Computed values

| Crystal | Space group | System | Method | Result |
|---|---|---|---|---|
| NiPdSi2 (001) surface | P21/m | nonmagnetic calculation | r2SCAN | workfunction 4.59 eV |
| Rb2AcF5 | Cmcm | - | PBE0 | net magnetic moment μ 0.00 μ_B/atom |